Computed values

Task: estimate the DFT-r2SCAN result for monoclinic Sr3PdIn (C2/m).
Answer: nearest neighbours (Pd–Pd) 2.95 Å, nearest neighbours (Sr–Pd) 3.01 Å and nearest neighbours (In–In) 3.40 Å

Task: estimate the DFT-r2SCAN result for orthorhombic TlBa2Cu2AmO7 (Pmm2).
Answer: volume 14.7 Å³/atom

Q: What does DFT-r2SCAN give for tetragonal V3Cr2Mn (P4/mmm)?
A: The absorption of a small sphere in water (400 to 700 nm) is 7.1 μm²/μm³ and the absorption of a small sphere in water (700 to 1350 nm) is 5.8 μm²/μm³.

Q: What does r2SCAN+rVV10 give for FeV5Te12 (P21/m)?
A: The formation energy is -0.38 eV/atom.

Q: What does r2SCAN+U give for monoclinic HgV4O10 (C2/m)?
A: The nearest neighbours (V–O) is 1.59 Å and the nearest neighbours (Hg–O) is 2.12 Å.

Q: What does DFT-r2SCAN give for tetragonal CaPaV2O8 (I-4m2)?
A: The magnetisation is 0.072 T and the spin polarisation at Fermi level is 100 %.

Q: What does DFT-r2SCAN give for monoclinic Ag2CuPdF6 (P2_1/c)?
A: The net magnetic moment is 0.00 μB/atom.

Task: estimate the r2SCAN+U result for monoclinic CaY3Mn4O12 (Pm).
Answer: states at the Fermi level 0.072 per eV per atom

Task: estimate the r2SCAN+rVV10 result for rhombohedral Zr2PS2 (R-3m).
Answer: daylight through a 10 nm film 58 %, width of hyperbolic range 0.51 eV and mean interband ε2 from 800 to 2500 nm 6.4

Q: What does r2SCAN+rVV10 give for Sn3SbAs2 (Fmm2)?
A: The states at the Fermi level per eV per atom of its element (Sn 5s) is 0.11, the states at the Fermi level per eV per atom of its element (Sn 5p) is 0.20, the states at the Fermi level per eV per atom of its element (Sb 5s) is 0.034, the states at the Fermi level per eV per atom of its element (Sb 5p) is 0.23, the states at the Fermi level per eV per atom of its element (As 4s) is 0.025 and the states at the Fermi level per eV per atom of its element (As 4p) is 0.22.

Q: What does r2SCAN+rVV10 give for triclinic PdSeICl (P-1)?
A: The field gradient Vzz (Se) is 34.7 ×10²¹ V/m², the field gradient's asymmetry (Se) is 0.15, the field gradient Vzz (I) is 111 ×10²¹ V/m², the field gradient's asymmetry (I) is 0.06, the quadrupole coupling size (I) is 1844 MHz and the highest NQR line (I) is 553 MHz.

Task: estimate the DFT-r2SCAN result for tetragonal Zr2TaFe (P4mm).
Answer: width of hyperbolic range 0.00 eV and mean interband ε2 from 800 to 2500 nm 57